DFT results

Task: estimate the r²SCAN result for TaMoNiAl (110) (F-43m) (10.8 Å thick layer).
Answer: specific surface energy 2.32 J m⁻²